formula, system, theory, remark, energy of reaction for ligand uptake [eV]
β-phase ZrF4(100) with a single added ZrF4 unit, "reaction ZrI2* + F* + HI(g) → ZrI3* + HF(g) at the added Zr atom (originally bonded to 6 F), 1.54 nm² surface cell", RPBE//r²SCAN+rVV10, not checked against measurements, 0.56
a-GaF3, "reaction Ga* + NH3(g) → Ga(NH3)* at a top Ga atom (originally bonded to 5 F), 1.39 nm² surface cell", r²SCAN+rVV10, not checked against measurements; one site of one small amorphous model, -1.70
fluorinated m-HfO2(-111) with 18.3 F/nm², "reaction Hf(tfac)2* + F* + Htfac(g) → Hf(tfac)3* + HF(g) (tfac = trifluoroacetylacetonate) at a top Hf atom (originally bonded to 6 F; already out on the surface, 6.3 Å from its lattice site), on a reconstructed surface, cell area 1.31 nm²", HSE06-D3(BJ)//r²SCAN+rVV10, "not checked against measurements; a state may be metastable; crowded by its periodic images; the surface has many rebuilt forms, and lower ones may exist; the surface is metastable, as it has a lower form", 0.60